PBEsol predicts that an ultrathin sheet of ordered SnSe0.5Te0.5 has an electron affinity χ of 3.48 eV.
optB88-vdW gives an ultrathin sheet of PtTe2 an electron affinity χ of 4.13 eV.
RPBE predicts that a sheet of Sn2SSe (remark: doubtful) has an electron affinity χ of 3.03 eV.
r²SCAN gives a sheet of Hf2ZrS4Se2 (+1.6% uniaxial strain along a shortest lattice vector) an electron affinity χ of 5.04 eV.
r²SCAN gives an ultrathin sheet of VReS4 an electron affinity χ of 4.61 eV.
PBEsol gives an ultrathin sheet of W2MoS4Se2 (strained -1.5% along both in-plane axes) (remark: doubtful) an electron affinity χ of 4.07 eV.
PBE predicts that an ultrathin sheet of CdTiCl6 has an electron affinity χ of 5.90 eV.
rSCAN gives an ultrathin sheet of Bi3SbSe6 (uniaxial strain εyy = +1%, y in-plane and ⊥ shortest lattice vector) (remark: doubtful) an electron affinity χ of 5.07 eV.
rev-vdW-DF2 gives an ultrathin sheet of GeSb2Se4 (remark: doubtful) an electron affinity χ of 4.97 eV.
HSE06 predicts that an ultrathin sheet of SnSSe has an electron affinity χ of 4.91 eV.
PBE gives a sheet of MoSeTe (remark: doubtful) an electron affinity χ of 4.23 eV.
PBE predicts that an ultrathin sheet of WS2 has an electron affinity χ of 3.88 eV.
LDA gives an ultrathin sheet of Ge2PBr (strained +2% along both in-plane axes) an electron affinity χ of 4.81 eV.
PW91 predicts that an ultrathin sheet of NiO2 (strained +1.5% along both in-plane axes) has an electron affinity χ of 6.93 eV.
HSE06 predicts that a sheet of CrBr3 (+1.5% biaxial strain in its plane) has an electron affinity χ of 4.76 eV.
WC gives an ultrathin sheet of MoS2 (strained +1.2% along both in-plane axes) an electron affinity χ of 4.40 eV.